PET-MAD-S 1.6 (machine-learned potential) predicts that MoAs2 (space group C2/m) (-2% biaxial strain in the (010) plane) has a ΔE vs. the undeformed cell of 11.00 meV atom⁻¹ and a mean in-plane stress σ_∥ (positive = tensile) of -5.458 GPa.